1. amorphous In2O3, In atom (bonded to 6 O at 2.09 to 2.36 Å) (the lower in coupling of 2 such), defect-free, quenched sample 5: DFT (r2SCAN) (remark: such values missed their lab check, which had only other elements; a learned potential made the glass) nuclear quadrupole interaction constant C_Q(¹¹⁵In) -157 MHz, η (EFG) 0.63